trigonal ordered ZrTa0.5Nb0.5Te4 (space group No. 164), neutral Nb antisite on the Zr site, 36-atom cell, from the pure elements by BEEF-vdW (remark: doubtful: it includes the strain energy of another functional's geometry) => E_f 1.38 eV
cubic ScPt7 (space group No. 225), neutral O at an interstitial site, 32-atom cell, Pt-rich by DFT-HSE06 (remark: doubtful: it includes the strain energy of another functional's geometry) => E_f 0.94 eV
CaSnN2 (space group R-3m), neutral Ca-on-Sn antisite, 28-atom cell, from the pure elements by DFT-HSE06 (remark: doubtful: it includes the strain energy of another functional's geometry) => E_f 2.03 eV
hexagonal BaHfAs2 (space group No. 194), neutral vacancy on the Hf sublattice, 32-atom cell, from the pure elements by BEEF-vdW (remark: doubtful: it includes the strain energy of another functional's geometry) => E_f 4.95 eV
orthorhombic Zr4InN2 (space group No. 63), neutral vacancy on the N sublattice, 28-atom cell, from the pure elements by DFT-HSE06 (remark: doubtful: it includes the strain energy of another functional's geometry) => E_f 4.08 eV
orthorhombic ordered Cd0.75Hg0.25Te (space group No. 25), neutral vacancy on the Te sublattice (next to 2 Cd and 2 Hg), 32-atom cell, from the pure elements by DFT-PBEsol => E_f 1.91 eV
tetragonal La2Cu4Zn3Ga (space group No. 115), neutral interstitial Ga, 30-atom cell, from the pure elements by PET-MAD-S 1.6 (machine-learned potential) => E_f 0.67 eV
trigonal Y3PdZn3Ge2 (space group No. 157), neutral Zn antisite on the Ge site, 54-atom cell, from the pure elements by DFT-PBEsol => E_f 1.42 eV